DFT results

Within DFT (PBEsol), the (011) surface of BaCuTiTe3 (space group Cmcm) is found to have a work function of 4.13 eV.
Co1 Zn1 (space group No. 123) was studied in r2SCAN meta-GGA, where its D_calc equals 8.55 g/cc, its formation energy with respect to competing phases equals 63 meV per atom, its atomization energy per atom equals 3.09 eV/atom and its electronic DOS g(EF) equals 0.35 per eV per atom.